Calculated properties

Compound & System & Theory & Remark & Deformation energy of the surface [eV] & ΔE_def of the adsorbate [eV] & Interaction energy (E_int) of the distorted fragments, adsorbate and surface [eV] & Nonlocal dispersion contribution to the adsorption energy [eV] \\
\hline
Ru(EtCp)2 adsorbed on bare monoclinic HfO2(001) & coverage 0.95 per nm², intact & r²SCAN+rVV10 & partly dissociated, with a bond stretched by over 18%; the surface is metastable, as it has a lower form; a bond of the surface opens & 1.41 & 3.30 & -6.02 & -1.00 \\